First-principles data

Cd3Se2Te (P3m1), (11-20) surface, 9.0 Å film by HSE06@PBE -> ionization potential (IP) 6.05 eV
ordered AlP$_{0.5}$As$_{0.5}$ (R3m), Se$_\text{P}$ center, sublattice concentration 1/7 by SevenNet-l3i5 (machine-learned potential) -> substitutional energy -0.09 eV
silver lithium sulfide (AgLiS) (Cmcm) by PET-MAD-S 1.6 (machine-learned potential) -> formation energy -0.75 eV/atom
Cu4Al (R-3m) by EAM (force field) -> average volume per atom 12.4 Å³/atom